First-principles data

According to r²SCAN+rVV10, Rb4AgBr5 (#79) has an electron band mass of 0.41 m_e.